First-principles data

SCAN gives Co₂RuIr in #123 a density of states within about 0.2 eV of the Fermi level of 1.223 states/eV per atom, a mean Fermi velocity of 3.597 10⁵ m/s, a spin polarisation near the Fermi level of -8.94 % and a largest spin moment on one atom of 1.453 μB. GGA-PBE predicts that PdPtSi₂ in #11 (uniaxially strained by -1.2% along [001]) has a density of states within about 0.2 eV of the Fermi level of 0.235 states/eV per atom.